[DFT-LDA] polar o-HfO₂ with 6.25% of the cations replaced by Sr and 3.12% of the O sites left vacant as compensation, (001)-oriented film at 0% epitaxial strain, biaxial, one Hf₃₀Sr₂O₆₂ special quasirandom structure, uniform switching through the Pbcm phase, oxygen ions passing through the cation planes (remark: the same calculation in r2SCAN+rVV10 missed its lab check; real films switch at far lower fields): E_c (intrinsic, max. path slope, forward) = 18.9 MV/cm, intrinsic coercive field from the maximum slope of the switching path, backward = 18.9 MV/cm
[r²SCAN+rVV10] polar orthorhombic (Pca21) ZrO2 with Sn on 6.25% of the cation sites, (111) film at 0% biaxial strain, one quasi-random Zr30Sn2O64 cell, uniform polarization reversal through the tetragonal structure (remark: this method missed its lab check; real films switch at far lower fields): E_c (intrinsic, max. path slope, forward) = 10.6 MV/cm, intrinsic coercive field from the maximum slope of the switching path, backward = 10.2 MV/cm
[r2SCAN meta-GGA] polar orthorhombic (Pca21) HfO2 with Be on 3.12% of the cation sites and compensating vacancies on 1.56% of the O sites, (111) film at 0% biaxial strain, one quasi-random Hf31BeO63 cell, uniform polarization reversal through the tetragonal structure (remark: the same calculation in r2SCAN+rVV10 missed its lab check; the tetragonal structure is distorted; real films switch at far lower fields): E_c (intrinsic, max. path slope, forward) = 15.2 MV/cm, intrinsic coercive field from the maximum slope of the switching path, backward = 13.5 MV/cm
[DFT-LDA] wurtzite GaN co-doped with Li (12.5% of cation sites) and Ti (25% of cation sites), zero external stress, single Ga₃₀Ti₁₂Li₆N₄₈ SQS cell, concerted ferroelectric switching via layered hexagonal geometry (remark: the same calculation in r2SCAN+rVV10 missed its lab check; real films switch at far lower fields): E_c (intrinsic, max. path slope, forward) = 13.8 MV/cm, intrinsic coercive field from the maximum slope of the switching path, backward = 15.7 MV/cm
[r2SCAN meta-GGA] polar orthorhombic (Pca21) HfO2 with N on 3.12% of the anion sites and H on 3.12% of the anion sites, stress-free, Hf32O60N2H2 cell, uniform polarization reversal with oxygen crossing the cation planes, through Pbcm (remark: the same calculation in r2SCAN+rVV10 missed its lab check; real films switch at far lower fields): E_c (intrinsic, max. path slope, forward) = 19.6 MV/cm, intrinsic coercive field from the maximum slope of the switching path, backward = 19.2 MV/cm
[r2SCAN meta-GGA] polar orthorhombic (Pca21) HfO2 with Ca on 6.25% of the cation sites and compensating vacancies on 3.12% of the O sites, (001) film at -2% biaxial strain, one quasi-random Hf30Ca2O62 cell, uniform polarization reversal through the tetragonal structure (remark: the same calculation in r2SCAN+rVV10 missed its lab check; real films switch at far lower fields): E_c (intrinsic, max. path slope, forward) = 12.3 MV/cm, intrinsic coercive field from the maximum slope of the switching path, backward = 5.1 MV/cm
[DFT-LDA] polar o-ZrO₂ with 6.25% of the cations replaced by Er and 1.56% of the O sites left vacant as compensation, -2% biaxially strained (111) film, disorder represented by a single Zr₃₀Er₂O₆₃ SQS, concerted polarization flip, polar and spacer layers exchanging roles (remark: the same calculation in r2SCAN+rVV10 missed its lab check; real films switch at far lower fields): E_c (intrinsic, max. path slope, forward) = 10.9 MV/cm, intrinsic coercive field from the maximum slope of the switching path, backward = 8.5 MV/cm
[DFT-LDA] orthorhombic (oIII, Pca2_1) HfO₂ with 3.12% of its oxygen sites left vacant without charge compensation, (001) film, +2% biaxial strain, Hf₃₂O₆₂ supercell, uniform switching with polar and spacer layers exchanging roles (remark: the same calculation in r2SCAN+rVV10 missed its lab check; real films switch at far lower fields): E_c (intrinsic, max. path slope, forward) = 32.7 MV/cm, intrinsic coercive field from the maximum slope of the switching path, backward = 36.3 MV/cm